## gas-phase reaction Ru(iPr-amd)2(CO)2 + NH3 → Ru(NH2)(iPr-amd)(CO)2 + HiPr-amd, iPr-amd: N,N'-diisopropylacetamidinato
transition-state theory on ωB97M(2)//PBE0-D3(BJ) results
remark: not checked against measurements; the saddle lies below the separated products; the barrier from the reactants' complex may be much higher
log10 of the rate per molecule in s⁻¹ at a co-reactant partial pressure of 100 Pa and 200 °C: -5.5
log10 of the rate per molecule in s⁻¹ at a co-reactant partial pressure of 100 Pa and 300 °C: -2.7
log10 of the rate per molecule in s⁻¹ at a co-reactant partial pressure of 100 Pa and 400 °C: -0.6